DFT results

Compound  Symmetry  Functional  Average distance from the Cd site to its 2 nearest neighbors [Å]
Cd2PCl2  C2/m, No. 12  r2SCAN  2.469